Calculated properties

crystal & space group & case & functional & band gap of a free layer in HSE06 [eV] \\
\hline
titanium trisulfide (TiS$_3$) & P2$_1$/m, monoclinic & orbitals: S Ti & the single-layer tool (HSE06, on r2SCAN+D4's structure) & 1.11 \\
rhombohedral arsenic telluride & - & - & the single-layer tool (HSE06, on r2SCAN+D4's structure) & 0.94 \\
MgSb2Te4 & R-3m & - & the single-layer tool (HSE06, on r2SCAN+rVV10's structure) & 1.18 \\
ZrTeS & P21/m & orbitals: S Te Zr & the single-layer tool (HSE06, on r2SCAN+rVV10's structure) & 0.40 \\
hafnium triselenide (HfSe$_3$) & P2$_1$/m, monoclinic & - & the single-layer tool (HSE06, on r2SCAN+rVV10's structure) & 1.18 \\
2H-tungsten ditelluride & - & - & the single-layer tool (HSE06, on r2SCAN+D4's structure) & 1.46 \\
α-bismuth telluride & - & - & HSE06 & 1.54 \\
2H-MoS2 & P63/mmc & - & the single-layer tool (HSE06, on r2SCAN+D4's structure) & 2.14 \\
boron nitride (BN) & Fmm2, orthorhombic & - & the single-layer tool (HSE06, on r2SCAN+D3's structure) & 5.65 \\
2H-tungsten diselenide & - & - & HSE06 & 2.15 \\
As2SeS2 & P21/c & - & the single-layer tool (HSE06, on r2SCAN+D4's structure) & 2.94 \\
2H-gallium(II) sulfide & - & - & the single-layer tool (HSE06, on r2SCAN+D3's structure) & 3.27 \\